Formula & Symmetry & Case & Method & Remark & Result \\
\hline
baddeleyite-type hafnium dioxide & - & Cu replacing Hf (Cu_Hf), charge -2, spin 1/2, about C1 symmetry, nucleus: O with 1 Cu at 1.96 Å and 3 Hf at 2.12 to 2.23 Å, 1.96 Å from the atom with the most spin & r2SCAN on HSE06 geometries & in a test radical the isotropic part was over 25% off the all-electron value & isotropic ¹⁷O hyperfine coupling a -35.9 MHz; axial ¹⁷O hyperfine coupling b (A∥ = a + 2b) -10.3 MHz \\
alpha-quartz silicon dioxide & P3221 & Si monovacancy (V_Si), charge -3, spin 1/2, about C1 symmetry, nucleus: O with 2 Si at 1.61 to 1.62 Å, part of the defect, 3.55 Å from the atom with the most spin & DFT-HSE06 & HSE06, which gave the structure, may spread the hole too far & isotropic ¹⁷O hyperfine coupling a 0.10 MHz; axial ¹⁷O hyperfine coupling b (A∥ = a + 2b) -0.18 MHz; quadrupole coupling eQVzz/h of ¹⁷O -6.03 MHz; field-gradient asymmetry η 0.20; net spin on the atom (in its Voronoi cell) -0.001 electrons \\